{"compound": "melt-quenched amorphous tungsten-tantalum-boron (50 at.% W, 24 at.% Ta and 26 at.% B)", "method": "r2SCAN", "remark": "a learned potential made the glass; not converged", "thermopower at 300 K [μV/K]": 0.0}
{"compound": "melt-quenched amorphous zirconium-titanium-nickel (54 at.% Zr, 24 at.% Ti and 22 at.% Ni)", "method": "r2SCAN", "remark": "a learned potential made the glass; not converged", "thermopower at 300 K [μV/K]": 1.5}
{"compound": "glassy zirconium-tantalum-silicon-nitrogen (50 at.% Zr, 10 at.% Ta, 5 at.% Si and 35 at.% N)", "method": "r2SCAN", "remark": "a learned potential made the glass; not converged", "thermopower at 300 K [μV/K]": 3.4}
{"compound": "amorphous W79Si21", "method": "r2SCAN", "remark": "a learned potential made the glass; some cells are partly ordered; not converged", "thermopower at 300 K [μV/K]": -0.2}
{"compound": "melt-quenched amorphous molybdenum-zinc-aluminum-boron (44 at.% Mo, 18 at.% Zn, 12 at.% Al and 26 at.% B)", "method": "r2SCAN", "remark": "a learned potential made the glass; not converged", "thermopower at 300 K [μV/K]": -1.1}
{"compound": "glassy Zr4N", "method": "r2SCAN", "remark": "a learned potential made the glass; not converged", "thermopower at 300 K [μV/K]": 2.6}
{"compound": "melt-quenched amorphous tungsten-copper-aluminum (59 at.% W, 29 at.% Cu and 12 at.% Al)", "method": "r2SCAN", "remark": "a learned potential made the glass; some cells are partly ordered; not converged", "thermopower at 300 K [μV/K]": -0.4}
{"compound": "amorphous Ti56Ta18Si14Zr12", "method": "r2SCAN", "remark": "a learned potential made the glass; some cells are partly ordered; not converged", "thermopower at 300 K [μV/K]": 2.4}
{"compound": "melt-quenched amorphous tungsten-tantalum-nickel (62 at.% W, 27 at.% Ta and 11 at.% Ni)", "method": "r2SCAN", "remark": "a learned potential made the glass; some cells are partly ordered; not converged", "thermopower at 300 K [μV/K]": 0.2}
{"compound": "melt-quenched amorphous Al3W", "method": "r2SCAN", "remark": "a learned potential made the glass; some cells are partly ordered; not converged", "thermopower at 300 K [μV/K]": 0.7}
{"compound": "amorphous W50Mo31Si19", "method": "r2SCAN", "remark": "a learned potential made the glass; not converged", "thermopower at 300 K [μV/K]": -0.2}
{"compound": "melt-quenched amorphous Zr7B3", "method": "r2SCAN", "remark": "a learned potential made the glass; not converged", "thermopower at 300 K [μV/K]": 2.2}